Simulation summary

Calculations on TiGa₂Al (I4̄m2, tetragonal) with r²SCAN yield a nearest neighbours (Ga–Al) of 2.66 Å and a nearest neighbours (Ti–Ga) of 2.66 Å.
With r2SCAN+U, we obtain for PuCl₃ (plutonium(III) chloride) (P6₃/m, hexagonal) a nearest neighbours (Pu–Cl) of 2.91 Å.